Si3Ge in the P-4m2 structure with 6.25% substitution of Ge by Bi (7.5×10²⁰ cm⁻³), ordered alloy, periodically repeated neutral dopants, lattice constants fixed at the undoped r2SCAN values, no SOC
functional: TASK on r²SCAN geometries
remark: not checked against measurements
cell volume times rms matrix element of the dopant potential between conduction states separated by 0.57 Å⁻¹ and lying 0.21 eV from the band edge: 71 eV Å³